compound  system  theory  result
MnS  slab cut parallel to the (001) plane, thickness ~12 Å, Cd replacing the outermost Mn atoms  PBEsol  net moment 1.24 μB per atom
HfTiO4  (100) film, about 12 Å thick (on the ordered crystal's own axes), with Te for the outermost O  HSEsol  calculated band gap 1.24 eV